Computed values

1. La2Mn2O3S2 (I4/mmm): DFT-r2SCAN (remark: not the ground state) softest optical mode frequency at q = 0 (negative if unstable) 46.52 cm⁻¹